DFT results

crystal  symmetry  case  method  remark  γ_surf [J m⁻²]
(111)-oriented Rh surface  Fm-3m  6.5 Å thick film  MEAM (force field)  -  2.60
NiFe  C2/m  (100) surface, 16.5 Å film  SevenNet-0 (machine-learned potential)  -  1.75
wurtzite InN  P63mc  (10-10) surface, 6.1 Å film  LDA  doubtful: it includes the strain energy of another functional's geometry  1.39
lithium manganese arsenide (LiMnAs)  P4/nmm  (100)-oriented surface, 3.8 Å thick film  PBEsol  not the ground state  0.90
Ru  Fm-3m  (311) surface, 6.9 Å film  PBE  -  2.93
(11-20)-oriented GaAlNAs surface  P3m1  7.2 Å thick film  r²SCAN  doubtful: it includes the strain energy of another functional's geometry  0.21
(100)-oriented PbSiO4 surface  Pmn21  4.5 Å thick film  LDA  -  1.39
(010)-oriented Pb3S2Se surface  Immm  12.0 Å thick film  r2SCAN+rVV10  -  0.32